Simulation summary

HfRuI6 (P-31m) by r2SCAN+D3(BJ) → formation energy -0.97 eV/atom
tetragonal Ni5SbTe2 (I4/mmm, no. 139) by r2SCAN → calculated band gap 0.00 eV
tetragonal W3Fe5 (P4/mmm, no. 123) by EAM (force field) (remark: without LO-TO splitting) → highest zone-center phonon frequency 265 cm-1
Zr4SnPN2 (P-6m2) by PBEsol (remark: without LO-TO splitting) → highest zone-center phonon frequency 505 cm-1
monoclinic ordered CdS0.4Se0.2Te0.4 (C2/m, no. 12) by HSE06 → density of states within about 0.2 eV of the Fermi level 0.069 states/eV per atom
cubic In4LaY (F-43m, no. 216) by HSE03 (remark: without LO-TO splitting) → highest zone-center phonon frequency 200 cm-1
orthorhombic NbWMoC3 (Amm2, no. 38) by HSE06 → density of states within about 0.2 eV of the Fermi level 0.399 states/eV per atom
hexagonal Nb2Ga (P-62m, no. 189), fixed Nb2Si cell by HSE06 → calculated band gap 0.00 eV
Ti3GeO8 (P-4m2) by HSE06 (remark: doubtful: it includes the strain energy of another functional's geometry) → energy of mixing from TiO2 and GeO2 in the Fd-3m structure -24.53 meV/atom
tetragonal KTlH2F4 (I422, no. 97) by PBEsol → formation energy -2.02 eV/atom
tetragonal ordered Ba0.5Ca0.5Sr2InO (I4/mmm, no. 139) by PBEsol → formation energy -1.34 eV/atom
tetragonal ordered Hf1.5Zr0.25Ti0.25Pd (I4mm, no. 107) by vdW-DF-cx (remark: doubtful: it includes the strain energy of another functional's geometry) → formation energy -0.50 eV/atom
body-centered tetragonal gallium by TM → resistivity times mean free path, ρλ (in the basal plane) 5.498 10⁻¹⁶ Ω m², resistivity times mean free path, ρλ (along c) 4.518 10⁻¹⁶ Ω m²
WRu2Ni (I4/mmm) by PBEsol → formation energy 0.02 eV/atom
orthorhombic LaAg3Si2 (Cmmm, no. 65) by PET-MAD-S 1.6 (machine-learned potential) → lowest optical phonon at the zone centre (negative if imaginary) -136.8 cm⁻¹
monoclinic ordered Sc1.5Al1.5NO3 (C2/m, no. 12) by EV93 → hole mass (harmonic mean over directions) 1.589 m_e